Calculations on La6AsS5 [C2/m, No. 12] with r²SCAN yield a theoretical density of 5.64 g/cm³, an energy relative to the most stable decomposition products of 1 meV per atom, a crystal binding energy relative to isolated atoms of 5.78 eV atom⁻¹ and a DOS at EF of 0.49 per eV per atom.

Calculations on the (0001) surface of Zr4Mn3Fe3Si2 [P-6m2] with r²SCAN yield a surface energy σ of 2.33 J/m^2.

Calculations on AlCu4Ca [Cmmm, No. 65] with r²SCAN yield a magnetization M of 0.00 μB per atom.

Calculations on Zn6Al10B [R3m] with r²SCAN yield a magnetization M of 0.00 μB per atom.

With r²SCAN, we obtain for a (-113)-oriented surface of Ta11O2 [P1, No. 1] a surface energy σ of 2.41 J/m^2.

Calculations on TiMgO2 [P63/mmc, No. 194] with r2SCAN, harmonic yield a lowest optical phonon frequency ω_opt(Γ) in r2SCAN (< 0 if imaginary) of 162 cm-1, a max. phonon frequency at q = 0 (r2SCAN, without NAC) of 711 cm-1, a DFT (r2SCAN) frequency of the lowest-lying period-doubling lattice mode (imaginary taken as negative) of 94 cm-1, a r²SCAN minimum phonon frequency (negative if imaginary, otherwise set to 0) of 0 cm-1, a maximum phonon wavenumber at the r2SCAN level of 731 cm-1 and a mean phonon wavenumber at the r²SCAN level of 406 cm-1.

Calculations on Ca8MgCd3As4Te6 [Pm] with HSE06 yield a theoretical E_gap of 1.74 eV.

With r2SCAN+U+rVV10, we obtain for Cu3KO4 [P4/mmm, No. 123] a G of 32 GPa and a modulus of elasticity in tension of 82 GPa.

Calculations on a (111)-oriented surface of Pt5Co3 [Cmmm, No. 65] with r²SCAN yield a work function Φ of 4.96 eV.

With the study of doping limits (r2SCAN+rVV10, against HSE06's band edges), we obtain for NdTlP2S7 [P21/c, No. 14] an n-type doping limit below the conduction band minimum of 1.32 eV, an EF − EV at the p-type doping limit of 0.00 eV and a max(n-type doping limit below CBM, p-type doping limit above VBM) of 1.32 eV.

Calculations on Cs3La4AgTe8 [R3m] with r²SCAN yield a magnetization M of 0.00 μB per atom.

Calculations on a (310)-oriented surface of Zr4As3 [I-43d, No. 220] with r²SCAN yield a surface energy σ of 1.35 J/m^2.